{"compound": "α-cristobalite SiO2(101) with 2.4 OSiMe3 and 2.4 OH per nm²", "system": "surface O atom (bonded to H and Si, and to B of the adsorbate; 3.3 Å below the adsorbate-free surface's top heavy atom) beside intact adsorbed BCl3, coverage 0.61 per nm²", "method": "r²SCAN on r²SCAN+rVV10 geometries", "remark": "one of several forms of this termination; at best metastable, as a reacted form is lower", "Q_Bader of O (ground state) [e]": -1.51, "Bader charge of O with the core hole (hole charge included) [e]": -0.94}